Simulation summary

WC run on BiIn2LaSe4 in No. 10, biaxially strained by -1.2% in the (010) plane finished: calculated VBM–CBM gap = 0.0 eV
HSE06 run on AlInAs2 in No. 156 finished: calculated VBM–CBM gap = 1.4 eV